Calculated properties

HCHO* → HCO* + H* on Al/Ni-terminated NiAl(110); optB88-vdW//rev-vdW-DF2 (remark: not checked against measurements); reaction energy with each species adsorbed separately 0.34 eV
amorphous SiO2 surface bearing 4.1 OH groups per nm², reaction iPrOH → OiPr* + H* (by O-H scission, opening one of the surface's Si-O bonds; iPrOH = isopropanol), 1.45 nm² surface unit cell; rev-vdW-DF2//r2SCAN+rVV10 (remark: not checked against measurements; one patch of a glass that a learned potential made; the slab has a lower form); adsorbed-product state energy with respect to the isolated reactants -0.75 eV
H loss from CNH* to give CN* and H* on Si-terminated C49-TiSi2(021) (a axis shortest, b axis longest); RPBE//rev-vdW-DF2 (remark: not checked against measurements); reaction energy with each species adsorbed separately -0.06 eV
HCl* → Cl* + H* on Cl-precovered Mo(110) (5.3 Cl atoms/nm²), 1.12 nm² surface supercell; r2SCAN+rVV10//rev-vdW-DF2 (remark: not checked against measurements; an adsorbed state may be short-lived; the layer rearranges into a higher form than its reference, and a lower one may exist); reaction energy with each species adsorbed separately -2.06 eV